{"formula": "SrPdSn", "sg": "P-62m", "xc": "DFT-r2SCAN", "Im ε_inter at ħω = 3 eV": 9.8, "Im ε_inter at ħω = 5 eV": 6.3}